Computed values

wurtzite AlN in P63mc, vacancy of N next to interstitial H, charge 0, atom: Al with 1 H at 1.64 Å and 3 N at 1.89 to 1.91 Å, 1.6 Å from the defect by HSE06 ΔSCF on r2SCAN geometries (remark: such values missed their lab check, which had only other elements) → Al 2p XPS chemical shift relative to the defect-free host 0.18 eV
alpha-Al₂O₃, N substituting for O complexed with a vacant O site, charge +1, atom: Al with 4 O at 1.78 to 2.00 Å and 1 N at 1.87 Å, 1.9 Å from the defect by HSE06 ΔSCF on r2SCAN geometries (remark: such values missed their lab check, which had only other elements) → Al 2p XPS chemical shift relative to the defect-free host -0.14 eV